We ran PBEsol on Ba1 Bi1 Ca1 Ge1 (space group Pmmm) and found that its aggregate shear-wave velocity VS is 1.827 km s⁻¹ and its θD from elastic constants is 194.3 K.

When Cd1 Cs1 F6 Rb1 Zn1 (space group F4̄3m) is calculated with GAM, the aggregate shear-wave velocity VS is 2.371 km s⁻¹ and the θD from elastic constants is 306.6 K.

When Cl6 Cs1 Hf1 Rb1 (space group F4̄3m) is calculated with PBEsol, the aggregate shear-wave velocity VS is 1.289 km s⁻¹ and the θD from elastic constants is 137.8 K.

We ran PBEsol on Al1 In1 Se1 Te3 Zn1 (space group P1) and found that its aggregate shear-wave velocity VS is 1.862 km s⁻¹ and its θD from elastic constants is 199.1 K.